Compound	System	Method	Remark	E_seg (best site, relative to the matching site in bulk NiAl, negative if bound) [eV]
Al_Ni defect at the Σ9 (221)[1-10] symmetric tilt GB in CsCl-type NiAl	1.35 solute atoms/nm²	GGA-PBEsol	not checked against measurements; a lower structure may exist	-1.19